Simulation summary

compound, system, functional, minimum O–Se interatomic distance in charge state 0 [angstrom], minimum O–Pb interatomic distance in charge state -2 [angstrom]
B1 lead selenide, O interstitial defect, DD-RSH-CAM, 1.77, 2.29